First-principles data

Q: What does r2SCAN ΔSCF give for a pair made of substitutional Y on the Zr site and substitutional W on the Hf site (Y_Zr–W_Hf) in ordered Hf₀.₅Zr₀.₅O₂ [Pc, monoclinic] (polar orthorhombic phase, Hf and Zr in alternate (001) planes, charge +1, atom: Y with 8 O at 2.21 to 3.00 Å, part of the defect) (remark: such values missed their lab check, which had only other elements)?
A: The core-level Y 3d binding-energy shift (relative to Y on Hf's site at charge -1) is 0.49 eV, the initial-state part of the Y 3d shift (relative to Y on Hf's site at charge -1) is 0.49 eV and the final-state (screening) part of the Y 3d shift (relative to Y on Hf's site at charge -1) is 0.00 eV.